At the band alignment (HSE06, as a correction to r2SCAN) level, the (010) surface of BaSr5V2O8(AsO4)2 (P-1) (remark: about 2.4 eV less on a face of like energy) shows a conduction-band discontinuity ΔEC with respect to GaN (HSE06 hybrid functional) of 3.00 eV. According to PET-MAD, the YMo4Ge2(110) surface (Pnnm, no. 58) has a MLIP molecular adsorption energy of N2 (MLIP-relaxed structures) of -1.15 eV. At the r²SCAN level, the Nb3Ir(310) surface (Pm-3n, no. 223) shows a work function Φ of 4.1 eV. According to r²SCAN, Ba3ZnOs2O9 (P-3m1, no. 164) has a G-modulus of 72 GPa and an elastic modulus of 188 GPa. According to r²SCAN, the TiRhSi(101) surface (Pnma, no. 62) has a surface energy per unit area of 2.2 J m-2. According to r²SCAN, the InZr3N2(20-21) surface (P6_3/mmc, no. 194) has a surface energy per unit area of 1.6 J m-2. At the r2SCAN+rVV10 level, Li4UO5 (I4/m, no. 87) shows a formation energy per atom of -2.7 eV atom⁻¹. In experiments on it, the formation enthalpy is -2639.4 kJ/mol (298.15 K, solution calorimetry). At the PBE0 level, CrV5F24 (P-1, no. 2) (remark: the magnetic order is undecided) shows a magnetic moment of 0.0 μB per atom.